Calculated properties

EAM (force field) gives Pd2PtAl (space group P4/mmm) a bulk modulus of 202 GPa. HSE06 hybrid DFT predicts that a (0001) film of CaAu3Zn3 (about 10 Å thick (on the ordered crystal's own axes), with Ba for the outermost Ca) has a work function of 2.3 eV. DFT-LDA gives a Pd5Se(010) slab (space group C2/m) (6.5 Å slab) a work function of 5.3 eV. PBEsol+DMFT predicts that Co2N (space group Pnnm) has a largest lasting moment of a d shell in the paramagnet of 0.279 μB, a largest instantaneous moment of a d shell of 1.542 μB and a mass enhancement of the quasiparticles of 1.619. r2SCAN+D3(BJ) gives a sheet of WMo2Se6 (space group Cm) (2-layer) a cleavage energy of 0.5 J/m². r2SCAN meta-GGA predicts that Cu2HfS3 (space group P2_1/m) has a volume of 19 Å³ per atom. r2SCAN meta-GGA predicts that AgZnIn (space group P3m1) has a lattice constant a of 3.127 Å and a lattice constant c of 6.735 Å. PET-OMat-S (machine-learned potential) gives CuHg3Co4S8 (space group R-3m) (remark: doubtful: the cell and its end members may not have kept one structure) an energy of mixing from HgCoS2 and CuCoS2 in the R-3m structure of 21.41 meV/atom. PET-OMAD-S (machine-learned potential) predicts that a Ca3Al2Ge4(110) slab (space group C2/m) (15.4 Å slab) has a surface energy of 0.8 J/m². PBEsol+DMFT predicts that a CrIrCo2(001) slab (space group Cmcm) (4.0 Å slab) has a largest lasting moment of a d shell in the paramagnet of 1.083 μB, a largest instantaneous moment of a d shell of 2.441 μB and a mass enhancement of the quasiparticles of 1.883. QSGW predicts that K2PbSnGeSe4 (space group Cm) has a calculated band gap of 1.7 eV. optB86b-vdW+SOC predicts that a CmAs(001) slab (space group Fm-3m) (8.7 Å slab) has a work function of 3.9 eV. HSE06 hybrid DFT predicts that a neutral titanium monovacancy in ordered Zr0.5Ti1.5C (space group P-3m1) (36 atoms per supercell) (remark: doubtful: the average over energy may be far from the value at the Fermi level itself, and can even change the other way) has a density of states within about 0.4 eV of the Fermi level of 0.494 states/eV per atom. r2SCAN meta-GGA gives Ni4Cu3In3 (space group P-3m1) a lattice constant a of 4.143 Å and a lattice constant c of 10.06 Å. DFT-LDA gives Sn2GeN4 (space group Imma) (remark: doubtful: it includes the strain energy of another functional's geometry) an energy of mixing from Ge3N4 and Sn3N4 in the Fd-3m structure of 48.85 meV/atom. HSE06 hybrid DFT predicts that Ge substituting for Sn in Nb4SnSe8 (space group F-43m) (1 in 4) has a calculated gap between filled and empty levels of 0.000 eV.